Simulation summary

crystal; symmetry; case; functional; remark; result
polar Pca2₁ phase of HfO2 with 6.25 cat.% Er and compensating vacancies on 1.56% of O sites; -; Hf30Er2O63 SQS (one configuration), (001) film strained biaxially by +2%, collective polarization reversal with role reversal of polar and spacer layers; HSE06 on r2SCAN+rVV10 geometries; "not checked against measurements; the path passes a structure below both polar states; probably an upper bound; may be too low, as this method's own top may lie elsewhere"; ferroelectric switching barrier 10.3 meV per formula unit
O interstitial in amorphous InGaZnO4; -; at a site where it rests at charge 0 as a peroxide ion, with O bonded to Ga at 1.87 Å, Zn at 2.24 Å, and O bonded to Zn at 2.02 Å, Zn at 2.17 Å, In at 2.31 Å; HSE06 (relaxed in HSE06); "a learned potential made the glass; not checked against measurements, and a related check on crystals missed; the RPA puts such levels lower in energy; one site in one model; includes a lasting rearrangement of the glass"; (0/2−) defect level below the bottom of the conduction band 1.03 eV
gaseous IrO(OH); -; name: hydroxooxoiridium; G0W0@ωB97X-D3(BJ)//ωB97X-D3(BJ); not checked against measurements; "binding energy of occupied level 1, counted from the highest, with levels of like energy grouped 9.5 eV; binding energy of occupied level 2, counted from the highest, with levels of like energy grouped 10.3 eV; binding energy of occupied level 3, counted from the highest, with levels of like energy grouped 13.3 eV; binding energy of occupied level 4, counted from the highest, with levels of like energy grouped 14.6 eV; binding energy of occupied level 5, counted from the highest, with levels of like energy grouped 15.3 eV; binding energy of occupied level 6, counted from the highest, with levels of like energy grouped 20.1 eV"
HfO4Si; I41/amd; aluminum incorporated on the silicon sublattice next to silicon on the hafnium site, most favourable atomic arrangement for each defect charge; DD-r2SCAN; not checked against measurements; "relaxation volume in charge state -1 with the Fermi level at the valence band maximum -3.2 Å^3; relaxation volume for q = -1, EF at the CBM -7.1 Å^3; gradient of formation energy against tensile biaxial strain, (001) plane, charge -1, p-type limit (EF at VBM) 315 meV/%; dE_f/dε for uniaxial stress ∥ [100] (ε > 0 in tension, q = -1, EF = E_VBM, min. over orientations) 109 meV/%; strain coefficient of the formation energy (tension positive) for uniaxial loading along [100] with free lateral relaxation, most positive over orientations, charge -1, Fermi level at EV 189 meV/%"
one Ni interstitial in phosphorus-doped silica glass with one P per eight Si; -; q = +2 e, Fermi level in mid-gap, arithmetic mean over the global-minimum sites of the cells; DD-PBE0 on r2SCAN geometries; "not checked against measurements; the glass is a bond-switching model"; solution energy relative to an isolated Ni atom -2.20 eV
single F atom on a freestanding h-BN monolayer with one N vacancy; -; the defect, once relaxed, is different on its two sides, one of which is termed upper; r2SCAN+rVV10; "r2SCAN+rVV10 missed the one such barrier measured; only between two bound sites, not for getting free; leaving the opening costs more"; "penetration barrier from the landing site, approaching from above 3.39 eV; below-to-above crossing barrier from the landing site 3.39 eV"
polar orthorhombic (Pca21) ZrO2 with Ba on 3.12% of the cation sites and Mo on 3.12% of the cation sites; -; stress-free, one quasi-random Zr30BaMoO64 cell; r2SCAN+rVV10; "not checked against measurements; uncertain, as one strain is very soft"; "bulk modulus (Voigt–Reuss–Hill average) 177 GPa; shear modulus G (VRH) 96 GPa"
monolayer MoS2 containing O_S substitutional defects at 0.7 nm⁻²; -; recoil ejection of MoO from the surface, E_kick = 19.47 eV away from the surface along its normal, on MoO as a whole incl. bridging ligands, single run, 5 Mo-S and 2 O-Mo anchoring bonds, Mo 1.63 Å below the topmost atom, 1.40 nm² cell, 0 K; r2SCAN molecular dynamics; -; "maximum pull-back force F_max(MoO) 14.45 eV/Å; MoO displacement along the outward normal at peak force 0.690 angstrom; polar emission angle of MoO on clearing the surface 42 deg; lateral KE of the ejected MoO as it comes clear 0.53 eV; E_kin (rot. + vib.) of the outgoing MoO as it escapes the surface 0.16 eV; slab kinetic energy as MoO clears the surface 3.05 eV"
amorphous Ga-Zn-O with Ga:Zn = 1:2; -; "O atom (bonded to 3 Zn; 3.16 Å from the defect) at an O vacancy (charge 0; the missing O was bonded to 1 Ga and 3 Zn; nearest metals Zn at 1.5 Å, Ga at 1.7 Å, Zn at 2.2 Å, Zn at 2.2 Å and Zn at 3.3 Å)"; r2SCAN; "not checked against measurements; a learned potential made the glass; with the core hole its sign may differ"; "initial-state oxygen 1s core-electron binding energy minus its mean value in the film without defects -0.66 eV; O 1s binding energy shift in the initial-state approximation, relative to the same atom without the defect -0.16 eV"
α-quartz SiO2(0001) (bare, siloxane-bridged surface, no silanols); -; "etch step (*O)SiF3 + HCl(g) → *OH + SiClF3(g) (HCl breaking the last Si-O back bond; once the site has reacted with 3 HF), A_cell = 1.44 nm²"; HSE06-D3(BJ)//r2SCAN+rVV10; one edge is a state of the slab's back; "computed thin-slab bandgap (before the etch step, surface states included) 7.43 eV; highest occupied level of the slab relative to the vacuum level before reaction -9.52 eV; vacuum-aligned LUMO level of the starting slab -2.09 eV; computed thin-slab bandgap (transition state, surface states included) 6.57 eV; computed HOMO–LUMO gap of the thin slab after the step (including surface states, any gaseous product removed) 7.26 eV; highest occupied energy level of the slab relative to vacuum after the reaction step and removal of any gaseous product -9.16 eV"
Sb substituting for Si at the coincidence interface of Si-terminated NiSi2(111) with Si-terminated 3C-SiC(111); -; substituting on the most compressed Si site, one solute atom per 1.13 nm², matched at 9:13 surface cells, rotated by 13.9°, SiC strained by 2.9% and 2.9%; r2SCAN; "not checked against measurements; an idealized interface, with no sites tried inside the SiC"; segregation energy relative to a substitutional site in bulk NiSi2 (negative = favorable segregation) 0.47 eV
bare TiO2 anatase (101) surface; -; intact adsorbed Si2Cl6, adsorbate coverage of 0.86 per nm²; r2SCAN on r2SCAN+rVV10 geometries; at best metastable, as a reacted form is lower; vacuum-level shift upon adsorption (vs. the adsorbate-free surface) -0.29 eV
ordered Mg0.125Zn0.875Se; F-43m; copper incorporated on the zinc sublattice, chemically ordered alloy, 4b site, 4 Se neighbors, mean bond length 2.47 Å; r2SCAN; -; "nearest-neighbor Cu-Se distance (charge state 0) 2.44 angstrom; displacement of Cu from the lattice site in charge state 0 0.03 angstrom"
amorphous In-Zn-O with In:Zn = 2:1; -; "O atom (bonded to 1 In and 3 Zn; 3.11 Å from the defect) at interstitial H (charge +1; as a hydroxyl; nearest metals Zn at 2.4 Å, Zn at 2.5 Å, In at 2.6 Å, Zn at 2.6 Å and Zn at 3.0 Å)"; r2SCAN; "not checked against measurements; a learned potential made the glass; without the cell's charged background, about 0.2 eV higher per unit of positive charge; with the core hole its sign may differ"; "initial-state oxygen 1s core-electron binding energy minus its mean value in the film without defects 0.24 eV; O 1s binding energy shift in the initial-state approximation, relative to the same atom without the defect 0.08 eV"
β-Si3N4(0001) slab capped with 6.0 NH2/nm² and 6.0 NH/nm²; -; etch step (*N)2(*NH)Si(OH) + H2O(g) + NH3(g) → (*N)2Si(OH)2···*NH2 + NH3(g) (H2O adding across the Si-N back bond (to *NH), with NH3 as the proton's relay), A_cell = 1.50 nm²; HSE06-D3(BJ)//r2SCAN+rVV10 with a CCSD(T) cluster correction; "not checked against measurements; a better way to the gas may need less"; E_des of the gaseous product 0.43 eV
C on O's site near the interface of amorphous SiO2 on amorphous InGaZnO4; -; 1.2 Å into the amorphous SiO2 from interface 1; HISS; "one site in one model; a metastable level in HSE06; the same calculation in HSE06 missed its lab check"; "(+1/0) charge transition level above the a-InGaZnO4 VBM 2.40 eV; (0/-1) charge transition level above the a-InGaZnO4 VBM 3.49 eV"